GeSb$_3$ (space group R$\bar{3}$m) by PET-MAD-S 1.6 (machine-learned potential) -> ΔH$_f$ 0.12 eV atom⁻¹